Calculated properties

| Compound | System | Functional | Remark | Effective migration barrier over 10 Å, measured from the lowest site [eV] |
|---|---|---|---|---|
| amorphous SiO2 with one added Zn atom | charge: 0, configurational average over supercells | HSE06 on r²SCAN geometries | not checked against measurements; a learned potential made the glass | 1.22 |